Simulation summary

| formula | case | method | remark | E<sub>rel</sub> (rutile reference) [meV per formula unit] |
|---|---|---|---|---|
| α-PbO<sub>2</sub>-type TiO<sub>2</sub> with 2 La and 1 W both substituting for Ti per 16 formula units | lowest-energy config. found, stress σ = 0 | HSE06 on r²SCAN+rVV10 geometries | the same calculation in r2SCAN+rVV10 missed its lab check; the rutile cell is partly reconstructed; the rutile cell can't hold a distortion that may lower it; the α-PbO2-type cell is partly reconstructed; these methods wrongly put other TiO2 phases below rutile; the α-PbO2-type cell's phonons weren't tested | -83.7 |
| α-PbO<sub>2</sub>-type TiO<sub>2</sub> with 1 Ga and 1 P both substituting for Ti per 16 formula units | lowest-energy config. found, stress σ = 0 | DFT-PBEsol | the same calculation in r2SCAN+rVV10 missed its lab check; the rutile cell can't hold a distortion that may lower it; these methods wrongly put other TiO2 phases below rutile; the α-PbO2-type cell's phonons weren't tested | -15.3 |
| α-PbO<sub>2</sub> phase of TiO<sub>2</sub> with 1 Zn substituting for Ti and 2 F for O per 16-formula-unit cell | lowest-energy config. found, stress σ = 0 | DFT (LDA) | the same calculation in r2SCAN+rVV10 missed its lab check; these methods wrongly put other TiO2 phases below rutile; the α-PbO2-type cell's phonons weren't tested | -14.0 |
| α-PbO<sub>2</sub>-type TiO<sub>2</sub> with 1 Er and 1 Ta both substituting for Ti per 16 formula units | lowest-energy config. found, stress σ = 0 | DFT-PBEsol | the same calculation in r2SCAN+rVV10 missed its lab check; the rutile cell can't hold a distortion that may lower it; these methods wrongly put other TiO2 phases below rutile; the α-PbO2-type cell's phonons weren't tested | -42.1 |
| α-PbO<sub>2</sub> phase of TiO<sub>2</sub> with 1 V substituting for Ti and 1 N for O per 16-formula-unit cell | lowest-energy config. found, stress σ = 0 | r²SCAN+rVV10 | this method missed its lab check; these methods wrongly put other TiO2 phases below rutile; the α-PbO2-type cell's phonons weren't tested | -22.8 |
| anatase TiO2 with 1 Bi for Ti and 1 Ta for Ti in 16 formula units | lowest arrangement found, stress-free | HSE06 on r²SCAN+rVV10 geometries | the same calculation in r2SCAN+rVV10 missed its lab check; the rutile cell can't hold a distortion that may lower it; these methods wrongly put other TiO2 phases below rutile | -78.3 |
| anatase polymorph of TiO<sub>2</sub> with 2 Y and 1 Mo incorporated substitutionally at Ti sites for every 16 formula units | lowest-energy config. found, stress σ = 0 | DFT (LDA) | the same calculation in r2SCAN+rVV10 missed its lab check; the rutile cell is partly reconstructed; the rutile cell can't hold a distortion that may lower it; these methods wrongly put other TiO2 phases below rutile | -13.6 |